Zn-Zr co-doped wurtzite AlN with 8.33% Zn and 8.33% Zr on the cation sites, (0001) film, biaxial strain ε = +3%, one quasi-random cation arrangement in an Al₄₀Zn₄Zr₄N₄₈ cell | PBEsol (remark: not checked against measurements) | static permittivity perpendicular to c (at fixed strain): 9.99 | static permittivity along c (at fixed strain): 13.92